Computed values

Compound & System & Theory & Remark & Reaction enthalpy at 298 K [kJ/mol] & Gibbs energy of reaction at 100 °C and 1 bar [kJ/mol] & Gibbs energy of reaction at 200 °C and 1 bar [kJ/mol] & Gibbs energy of reaction at 300 °C and 1 bar [kJ/mol] & Gibbs energy of reaction at 400 °C and 1 bar [kJ/mol] \\
\hline
gas-phase reaction Ru(chd)(CO)2 + SiH(OSiH3)3 → RuH(Si(OSiH3)3)(chd)(CO)2 & second reactant: a molecular model of a hydride; surface modeled: silica; chd: 1,3-cyclohexadiene & ωB97M-V//ωB97X-D3(BJ) & not checked against measurements; the bond is only partly broken in the product & -130.2 & -54.8 & -34.0 & -13.2 & 7.4 \\
gas-phase abstraction Ru(EtCp)2 + H → Ru(cyclo[C(CHCH3)CHCHCHCH])(EtCp) + H2 & - & ωB97M-V//ωB97X-D3(BJ) & this method missed its lab check on transition metals' reaction enthalpies & -52.3 & -65.2 & -68.7 & -72.4 & -76.1 \\
the gas-phase reaction WCl5 + Si(O)(OSiH3)2 → W(OSiCl(OSiH3)2)Cl4 & second reactant: a molecular model of a silanone, which is an Si=O; surface modeled: silica & ωB97M-V//ωB97X-D3(BJ) & not checked against measurements; strong spin-orbit coupling is left out & -332.4 & -261.3 & -242.1 & -223.2 & -204.4 \\
gas-phase protolysis Co(tmeda)Cl2 + CH3OH → Co(tmeda)(CH3O)Cl + HCl & tmeda: tetramethylethylenediamine & ωB97M-V//ωB97X-D3(BJ) & this method missed its lab check on transition metals' reaction enthalpies & 94.9 & 99.0 & 100.4 & 101.9 & 103.3 \\